DFT results

We ran r²SCAN on orthorhombic Al6Ga2Cu (Immm) and found that its mean Bader basin volume (Cu) is 28.7 Å³, its mean Bader basin volume (Ga) is 30.0 Å³ and its mean Bader basin volume (Al) is 11.7 Å³. When Rb2YNpTe4 (P2/m) is calculated with r2SCAN+rVV10, the electrons per atom (filled shells, Rb 4p) is 6.0, the band centre from the valence band top (filled shells, Rb 4p) is -11.58 eV, the electrons per atom (filled shells, Y 4d) is 1.8, the electrons per atom (filled shells, Np 6d) is 1.9, the electrons per atom (filled shells, Np 5f) is 4.2 and the band centre from the valence band top (filled shells, Np 5f) is -0.49 eV.